Formula	Case	Method	Remark	Result
Si on C's site near the interface of nitrided SiO2 on 4H-SiC(11-20)	5.3 Å into the 4H-SiC from interface 2, at a site bonded to 4 Si	TASK	one site in one model; the same calculation in HSE06 missed its lab check	effective correlation energy U_eff at charge state +1 0.48 eV
V_O near the a-ZrO<sub>2</sub>/a-SiO<sub>2</sub> interface	z = 5.7 Å into a-ZrO<sub>2</sub> (z = 0 at interface 2), bonding neighbors: 3 Zr	TASK	one site in one model; the same calculation in HSE06 missed its lab check	effective correlation energy U_eff at charge state 0 1.05 eV; effective correlation energy U_eff at charge state -1 0.02 eV
interstitial O near the interface of amorphous SiO2 on amorphous InGaZnO4	5.7 Å into the amorphous InGaZnO4 from interface 1, bonded to 1 In + 1 O + 1 Zn at charge +2, bonded to 2 Ga + 1 In + 1 Zn at charge -2	HISS	one site in one model; the defect moves or rebonds away from this site; its depth differs with its charge; the same calculation in HSE06 missed its lab check	effective correlation energy U_eff at charge state 0 1.51 eV
an O vacancy near the interface of amorphous Al2O3 on SnO(001)	1.5 Å into the amorphous Al2O3 from interface 2, at a site bonded to 3 Al	TASK	one site in one model; a lower structure may be missing; the same calculation in HSE06 missed its lab check	effective correlation energy U_eff at charge state +1 0.10 eV
interstitial hydrogen near the HfSiO<sub>4</sub>/Si(001) heterointerface	0.2 Å into the amorphous HfSiO4 from interface 1, the upper (001) face of Si against HfSiO4, bonded to 1 Hf + 1 Si at charge +1, bonded to 1 Si at charge -1	DFT-HSE06	one site in one model; includes a wider rearrangement of the stack; its rebonding leaves an atom further out short of a bond; not converged with the cell's size; this method missed its lab check	effective correlation energy U_eff at charge state 0 -1.65 eV
As-vacancy defect near the interface of pseudomorphically strained In<sub>0.5</sub>Ga<sub>0.5</sub>As on InP(001)	0.8 Å deep in In<sub>0.5</sub>Ga<sub>0.5</sub>As from interface 1, site coordinated by 1 Ga and 3 In	HISS	one site in one model; the same calculation in HSE06 missed its lab check	effective correlation energy U_eff at charge state +2 -0.40 eV; effective correlation energy U_eff at charge state +1 1.13 eV; effective correlation energy U_eff at charge state 0 0.00 eV
substitutional N on an O site near the amorphous Al<sub>2</sub>O<sub>3</sub>/amorphous InGaZnO<sub>4</sub> interface	a-InGaZnO<sub>4</sub> side, 6.6 Å from interface 2, local coordination 2 Ga + 1 In + 1 Zn	TASK	one site in one model; includes a wider rearrangement of the stack; not converged with the cell's size; an unsure charge correction; the same calculation in HSE06 missed its lab check	effective correlation energy U_eff at charge state +4 0.17 eV
N on O's site near the interface of amorphous HfO2 on amorphous In3GaZn2O8	0.5 Å into the amorphous HfO2 from interface 1, at a site bonded to 2 Hf + 1 In + 1 Zn	HISS	one site in one model; includes a wider rearrangement of the stack; the same calculation in HSE06 missed its lab check	effective correlation energy U_eff at charge state 0 -0.94 eV
interstitial H near the HfO<sub>2</sub>/GaAs(001) interface, the GaAs being Ga-terminated	5.4 Å into the GaAs from interface 2, the lower cation-terminated (001) face of GaAs against HfO2, bonded to 1 As + 1 Ga at charge +1, bonded to 1 Ga at charge -1	HISS	one site in one model; its depth differs with its charge; the same calculation in HSE06 missed its lab check	effective correlation energy U_eff at charge state 0 -0.68 eV
interstitial hydrogen near the interfaces of a Hf<sub>0.5</sub>Zr<sub>0.5</sub>O<sub>2</sub>/SiO<sub>2</sub> bilayer dielectric on Si(001)	SiO<sub>2</sub> on the top face of Si(001), in the amorphous SiO<sub>2</sub> 0.7 Å from interface 1, 2-fold Si-coordinated at charge +1, 1-fold at charge -1	DFT-r2SCAN	one site in one model; its rebonding leaves an atom further out short of a bond; not converged with the cell's size; its depth differs with its charge; the same calculation in HSE06 missed its lab check	effective correlation energy U_eff at charge state 0 -0.12 eV
W on Si's site near the interface of SiO2 on Si3N4	1.2 Å into the amorphous SiO2 from interface 2, at a site bonded to 1 N + 3 O	HISS	one site in one model; includes a wider rearrangement of the stack; not converged with the cell's size; the same calculation in HSE06 missed its lab check	effective correlation energy U_eff at charge state -1 -0.06 eV
near-interface W vacancy in the amorphous HfO<sub>2</sub>/monolayer WSe<sub>2</sub> stack	3.2 Å into the 2D WSe<sub>2</sub> monolayer from interface 1, 6 Se nearest neighbours	HSE06+D3(BJ)	one site in one model; the carrier is trapped on other atoms nearby; not converged with the cell's size; a broken-symmetry spin state; this method missed its lab check	effective correlation energy U_eff at charge state -3 -0.29 eV